Computed values

Q: What does AM05 give for a neutral Na-on-Ni antisite defect (Na<sub>Ni</sub>) in orthorhombic Na<sub>2</sub>NiO<sub>2</sub> (Immm) (pure-element reservoirs, 35-atom supercell) (remark: doubtful: it includes the strain energy of another functional's geometry)?
A: The formation energy is 0.2 eV.